Calculated properties

Compound & System & Theory & Result \\
\hline
bis(1-dimethylamino-2-propoxo)copper adsorbed on α-cristobalite SiO2(101) with 4.9 single silanols per nm² & adsorbed without dissociation, 0.61/nm² & r2SCAN+rVV10 & net Bader charge on the adsorbate 0.17 e; vacuum level shift on adsorption -1.28 eV; magnitude of the adsorbate's Hirshfeld spin moment 0.94 μB \\
cyclo[C(CH$_2$)CCHCHCH]* on Pt(111) & - & rev-vdW-DF2 & net Bader charge on the adsorbate -0.03 e; work function change on adsorption (one adsorbate per 1.29 nm²) -0.97 eV; highest harmonic wavenumber of the adsorbate 3095 cm-1 \\